Computed values

DFT (r2SCAN) predicts that RhAuSb4 in P21/c has a density of states at the Fermi level of 0.20 per eV per atom.

DFT (r2SCAN) predicts that Ra2BiIrO6 in Fm-3m has a density of states at the Fermi level of 0.35 per eV per atom.